| crystal | symmetry | method | result |
|---|---|---|---|
| CdTb2Ge2 | P4/mbm, No. 127 | r2SCAN meta-GGA | Bader partial charge averaged over Tb sites 1.46 e; Bader partial charge averaged over Cd sites -0.38 e; Bader partial charge averaged over Ge sites -1.27 e |
| Ag2Co2Y5 | P-1, No. 2 | r2SCAN meta-GGA | Bader partial charge averaged over Y sites 1.43 e; Bader partial charge averaged over Co sites -1.92 e; Bader partial charge averaged over Ag sites -1.67 e |
| Sn13Fe2 | P-1, No. 2 | r2SCAN meta-GGA | Bader partial charge averaged over Fe sites -0.22 e; Bader partial charge averaged over Sn sites 0.03 e |
| Aurivillius-phase Ti5Bi4Ca2O18 | - | r2SCAN meta-GGA | Bader partial charge averaged over Ca sites 1.61 e; Bader partial charge averaged over Bi sites 1.99 e; Bader partial charge averaged over Ti sites 2.32 e; Bader partial charge averaged over O sites -1.26 e |